Q: What does PBE give for BaPbTi$_2$O$_6$ (Fm$\bar{3}$m)?
A: The calculated E$_{gap}$ is 1.9 eV.